formula	symmetry	functional	net magnetic moment μ [μB per atom]
TaSnS2	P6_3/mmc	r²SCAN	0.00